| formula | symmetry | theory | result |
|---|---|---|---|
| BeRu₂Hf | #225 | r2SCAN | net magnetization 0.00 μB per atom |
| CuLa₂ | #63 | r2SCAN | ρ_calc 6.28 g cm⁻³; formation energy with respect to competing phases 28 meV per atom; cohesive energy per atom 4.01 eV atom⁻¹; N(E_F) 0.88 per eV per atom |
| LiMg2Ga2 | P4/m | PBEsol | average volume per atom 17.9 Å³ per atom |
| Na2ZnSiSe4 | I-42m | r2SCAN+rVV10, at 300 K with vibrations | V(300 K) from r2SCAN with phonon contributions 22.78 Å³ per atom |